Crystal, Space group, System, Method, Remark, Result
Sr3Ca3HfO8, C2/m, -, HSE06, doubtful: it includes the strain energy of another functional's geometry, mixing enthalpy with respect to Fm-3m Sr6HfO8 and Fm-3m Ca6HfO8 29.08 meV/atom
AsS2, P21, "Fe_S (site 4 of 8), 1 in every 16 substituted", optB88-vdW, -, total spin magnetic moment of the cell 2 μB; largest local magnetic moment (spin contribution) 2.081 μB
MoW3S2Te6, Pmm2, "Sc_W (site 3 of 3), 1 in every 6 substituted", PET-MAD-S 1.6 (machine-learned potential), doubtful: it includes the strain energy of another functional's geometry, substitution energy E_sub -1.65 eV
Al3Au7, P63mc, "Al_Au^{0} (12-fold site), 40-atom host supercell", r2SCAN, -, average outward displacement of the defect's nearest neighbors -0.024 Å; largest displacement of a host atom 0.218 Å
WMo2SnS8, Pm, -, r2SCAN+D3(BJ), -, atomic volume 19.2 Å3/atom
Ga5InFe2Sc8, I4/mmm, -, PET-OMat-S (machine-learned potential), -, isotropic shear modulus μ (Hill approximation) 43.63 GPa; E_VRH 111.3 GPa; maximum phonon frequency at Γ (simulation cell) 307.0 cm⁻¹; mixing enthalpy with respect to P4/mmm Sc4FeGa3 and P4/mmm Sc4FeIn3 6.103 meV/atom; Voigt-Reuss-Hill Poisson ratio ν_VRH 0.275; longitudinal wave velocity of the polycrystalline aggregate 5.178 km s⁻¹
PdCu4, C2/m, -, PBEsol, doubtful: it relaxed to a cell whose proportions differ from the given one's by over 8%; without LO-TO splitting, ω_max(Γ) 233 cm⁻¹
AlNiCu2Te4, I-42m, -, r2SCAN, -, calculated band gap 0.00 eV
K2NaSbO4, I-4, "neutral Sb vacancy, 32-atom cell, from the pure elements", r2SCAN, -, E_form 11.60 eV
In4Ag, I4/m, "(110) face, 19.5 Å thin film", HSE06, doubtful: it includes the strain energy of another functional's geometry, surface energy γ 0.43 J/m²
GaNi4Ta, C2/m, "(010) face, 11.7 Å thin film", HISS, doubtful: it includes the strain energy of another functional's geometry, surface energy γ 2.41 J/m²
TcP3, Pnma, "(010) face, 6.1 Å thin film", vdW-DF3-opt1, doubtful: it includes the strain energy of another functional's geometry, surface energy γ 1.76 J/m²